Calculated properties

When orthorhombic YIrIn$_{2}$ [Cmcm] is calculated with DFT (r2SCAN), the wavelength at the reflectance minimum is 490 nm and the reflectance at the dip is 48 %.
We ran DFT (r2SCAN) on Hf6MnIr5 [Immm] and found that its wavelength at the reflectance minimum is 480 nm and its reflectance at the dip is 42 %.
When tetragonal TaVSi [P4/nmm] is calculated with DFT (r2SCAN), the wavelength at the reflectance minimum is 740 nm and the reflectance at the dip is 51 %.
We ran DFT (r2SCAN) on tetragonal Mg$_{2}$NiPd [P4/mmm] and found that its wavelength at the reflectance minimum is 460 nm and its reflectance at the dip is 51 %.
We ran DFT (r2SCAN) on ThCr2Si2-type BaRh$_{2}$As$_{2}$ [I4/mmm] and found that its wavelength at the reflectance minimum is 510 nm and its reflectance at the dip is 36 %.
When orthorhombic Y$_{3}$RhZn [Fmmm] is calculated with DFT (r2SCAN), the wavelength at the reflectance minimum is 420 nm and the reflectance at the dip is 43 %.
When monoclinic Y$_{2}$SnGe [P2$_{1}$/m] is calculated with DFT (r2SCAN), the wavelength at the reflectance minimum is 720 nm and the reflectance at the dip is 39 %.
When monoclinic Sc$_{5}$PS$_{5}$ [C2/m] is calculated with DFT (r2SCAN), the wavelength at the reflectance minimum is 690 nm and the reflectance at the dip is 8 %.
When tetragonal ZrNbMn$_{2}$ [P4/mmm] is calculated with DFT (r2SCAN), the wavelength at the reflectance minimum is 400 nm and the reflectance at the dip is 44 %.
When hexagonal Y$_{2}$IrGa$_{3}$ [P6$_{3}$/mmc] is calculated with DFT (r2SCAN), the wavelength at the reflectance minimum is 400 nm and the reflectance at the dip is 45 %.
We ran r2SCAN+rVV10 on monoclinic La$_{4}$SbAs$_{2}$P [P2/m] and found that its wavelength at the reflectance minimum is 520 nm and its reflectance at the dip is 30 %.
When tetragonal La$_{2}$Nb$_{2}$O$_{5}$Se$_{2}$ [I4/mmm] is calculated with DFT (r2SCAN), the wavelength at the reflectance minimum is 640 nm and the reflectance at the dip is 8 %.
When tetragonal LaNbPO [P4/nmm] is calculated with DFT (r2SCAN), the wavelength at the reflectance minimum is 740 nm and the reflectance at the dip is 31 %.
We ran DFT (r2SCAN) on tetragonal BaPdCuSn$_{2}$ [I$\bar{4}$m2] and found that its wavelength at the reflectance minimum is 560 nm and its reflectance at the dip is 41 %.
When tetragonal PrNi$_{2}$Sn$_{2}$ [I4/mmm] is calculated with DFT (r2SCAN), the wavelength at the reflectance minimum is 670 nm and the reflectance at the dip is 32 %.
We ran DFT (r2SCAN) on tetragonal Ba$_{3}$Lu$_{2}$O$_{7}$ [I4/mmm] and found that its wavelength at the reflectance minimum is 460 nm and its reflectance at the dip is 2 %.
We ran DFT (r2SCAN) on Co$_{2}$ZrGa Heusler alloy and found that its wavelength at the reflectance minimum is 610 nm and its reflectance at the dip is 44 %.
When tetragonal Ca$_{4}$Cu$_{3}$Sb$_{8}$ [P$\bar{4}$m2] is calculated with r2SCAN+rVV10, the wavelength at the reflectance minimum is 440 nm and the reflectance at the dip is 23 %.
When tetragonal Ca$_{6}$AgAl [I4/mmm] is calculated with DFT (r2SCAN), the wavelength at the reflectance minimum is 420 nm and the reflectance at the dip is 39 %.
We ran DFT (r2SCAN) on trigonal YMg$_{2}$Ag$_{2}$ [P$\bar{3}$m1] and found that its wavelength at the reflectance minimum is 390 nm and its reflectance at the dip is 45 %.
When Y3Mg2Pd3 [P63/mcm] is calculated with DFT (r2SCAN), the wavelength at the reflectance minimum is 430 nm and the reflectance at the dip is 41 %.
When La8P3SeS4 [R-3m] is calculated with r2SCAN+rVV10, the wavelength at the reflectance minimum is 670 nm and the reflectance at the dip is 4 %.
When tetragonal Mn$_{4}$FeRh$_{5}$ [P4/mmm] is calculated with DFT (r2SCAN), the wavelength at the reflectance minimum is 410 nm and the reflectance at the dip is 49 %.
We ran DFT (r2SCAN) on tetragonal LaRuGa$_{5}$ [P4/mmm] and found that its wavelength at the reflectance minimum is 570 nm and its reflectance at the dip is 50 %.